* F-43m BP with [Mg_B] = 2.7×10²¹ cm⁻³ (6.25% of B sites), periodic neutral impurities, r2SCAN lattice of the undoped host, spin-orbit coupling neglected: TASK on r²SCAN geometries (remark: not checked against measurements; the band is ill-defined at some k-points) fraction of spectral weight remaining in the unfolded band at the Fermi surface (FS) 52 %, contribution of magnesium orbitals to the band on the Fermi surface (FS) 3.4 %, projection of the pristine host band onto the atom the dopant replaces, at the Fermi surface 2.6 %
* CdTe (F-43m) with Cu on 3.12% of the Cd sites (4.5×10²⁰ cm⁻³), periodic array of neutral dopants, at the undoped r2SCAN+rVV10 lattice, no spin-orbit coupling: LAK on r²SCAN geometries (remark: not checked against measurements) fraction of spectral weight remaining in the unfolded band at the Fermi surface (FS) 68 %, contribution of copper orbitals to the band on the Fermi surface (FS) 20 %, projection of the pristine host band onto the atom the dopant replaces, at the Fermi surface 0.5 %